DFT results

- NaNbO3 (space group Amm2): DFT-PBEsol Hill shear modulus 47.10 GPa, Young's modulus E in the Hill approximation 128.3 GPa, Poisson's ratio (Hill) 0.362, longitudinal wave speed cL in a polycrystal 7.023 km/s, speed of sound (shear waves, polycrystal) 3.269 km/s
- Cd2HgSeTe2 (space group I-4m2): revPBE+D3(BJ) formation energy per atom -0.35 eV per atom